Computed values

r²SCAN run on P42/nmc-phase HfO2 whose cation sites are 6.25% La and whose anion sites are 3.12% H, no applied stress, one SQS realization with cell contents Hf30La2O62H2 (remark: not checked against measurements; the tetragonal cell is distorted, and is tetragonal only on average) finished: shortest edge of the pseudocubic cell = 5.097 Å, middle edge of the pseudocubic cell = 5.114 Å, longest edge of the pseudocubic cell = 5.213 Å
transition-state theory on r2SCAN+rVV10 run on isolated Cl adatom on the bare ZrN(100) surface (remark: this method missed its lab check on barriers; the program warned about an electronic state) finished: rate per path of hopping in the easiest direction (25 °C) = 9.2e+08 s⁻¹, rate per path of hopping in the easiest direction (100 °C) = 4e+09 s⁻¹, rate per path of hopping in the easiest direction (250 °C) = 2.2e+10 s⁻¹, rate per path of hopping in the easiest direction (400 °C) = 5.5e+10 s⁻¹
ωB97X-D3(BJ) run on reactant complex of the gas-phase protolysis MgCp2 + N2H4 → Mg(NH2NH)Cp + CpH, spin singlet finished: entropy at 298 K and 1 bar relative to the separated reactants = -137.3 J/(mol K), total Hirshfeld charge on the first reactant's atoms = -0.18 e
RPBE//rev-vdW-DF2 run on H loss from SiH2I2* to give SiHI2* and H* on the Si-terminated (112) facet of tetragonal-phase WSi2 already carrying 12.9 O adatoms per nm², lateral cell area: 1.24 nm² (remark: the surface itself rearranges; may include a further rebuilding of the surface) finished: reverse activation barrier from the separately adsorbed products = 1.53 eV, energy of the transition state relative to the gas-phase reactant = 1.67 eV
r²SCAN run on ruthenium monosilicide (space group Pm-3m), (123)[11-1] shear loading, all other σij = 0 (remark: past the first instability in r2SCAN) finished: stiffness of the softest long-wavelength acoustic wave (at 14% shear strain) = 47.5 GPa, stiffness of the softest long-wavelength acoustic wave (at 21% shear strain) = 13.6 GPa
HSE06 run on rhombohedral LAO, Co_Al defect, total magnetization (μB): 2 for q = 0, 3 for q = -1, metastable minimum for q = 0 (remark: a lower electronic state was found; such values missed their lab check) finished: relaxation energy (charge 0, from the geometry of charge -1) = 1.18 eV, Huang Rhys factor (charge 0, from the geometry of charge -1) = 21, effective phonon energy (charge 0, along the 0/-1 configuration coordinate) = 50 meV, relaxation energy (charge -1, from the geometry of charge 0) = 1.25 eV, Huang Rhys factor (charge -1, from the geometry of charge 0) = 23, effective phonon energy (charge -1, along the 0/-1 configuration coordinate) = 50 meV
r2SCAN+rVV10 run on restructured a-Si3N4 bearing F and NH, with 5.2 HF nm⁻² adsorbed, A = 1.16 nm² per surface cell (remark: a rebuilt layer, which a real surface needn't reach; one patch of a glass that a learned potential made) finished: mean Bader charge before the modification (surface Si bonded to 1 F of the added atoms) = 3.21 e, mean Bader charge after the modification (surface Si bonded to 1 F of the added atoms) = 3.26 e, mean length of the intact back bonds to N before the modification (surface Si bonded to 1 F of the added atoms) = 1.740 Å, mean length of the intact back bonds to N after the modification (surface Si bonded to 1 F of the added atoms) = 1.753 Å
r2SCAN ΔSCF on r2SCAN+rVV10 geometries run on pristine TiN (100) facet, surface Ti atom (bonded to 5 N, and to N of the adsorbate; 0.2 Å above the adsorbate-free surface's top heavy atom) beside the adsorbed product of the step NH3 → NH2* + H* (NH3 dissociates at a bond to H), at a coverage of 0.86/nm² (remark: its lab check passed, but had no case like this; the program warned about the relaxation's electronic state; the product may have lower forms) finished: core-level Ti 2p3/2 binding-energy shift (relative to the substrate's own line) = 0.68 eV, initial-state part of the Ti 2p3/2 shift (relative to the substrate's own line) = 0.59 eV, final-state (screening) part of the Ti 2p3/2 shift (relative to the substrate's own line) = 0.09 eV
PBEsol on HSE06 geometries run on diamond cubic Si (space group Fd-3m), S on Si's site next to interstitial H, charge 0, spin 1/2, about C3v symmetry, nucleus: Si with 4 Si at 2.35 to 2.37 Å, 3.81 Å from the atom with the most spin, mean of 6 alike (remark: the cell is far too small for this state) finished: net spin on the atom (in its Voronoi cell) = 0.015 electrons
HSE06 run on β-silicon carbide, Au_Si defect, 3C polytype, charge -2, spin 1/2, about Cs symmetry, nucleus: Si with 4 C at 1.84 to 1.91 Å, 1.84 Å from the atom with the most spin, mean of 2 alike (remark: the isotropic part lacks core polarization) finished: principal ²⁹Si hyperfine value (smallest in size) = 17.5 MHz, principal ²⁹Si hyperfine value (middle in size) = 18.1 MHz, principal ²⁹Si hyperfine value (largest in size) = 18.5 MHz
r²SCAN run on one excess Y atom in organosilicate low-k dielectric (SiCOH) with 1/4 of bridges as CH2, for q = +1, averaged over cells with only the lowest-energy site of each counted (remark: the glass is a bond-switching model) finished: Bader charge of Y = 2.16 e, net spin moment = 0.0 μB
HSE06 run on monoclinic zirconium dioxide, Cl_O–Sc_Zr center, charge -1, spin 1/2, on the O site with 3 Zr at a mean 2.09 Å, about C1 symmetry, nucleus: Zr with 7 O at 2.07 to 2.28 Å, 3.14 Å from the atom with the most spin (remark: not checked against measurements) finished: quadrupole coupling eQVzz/h of ⁹¹Zr = -9.27 MHz, field-gradient asymmetry η = 0.71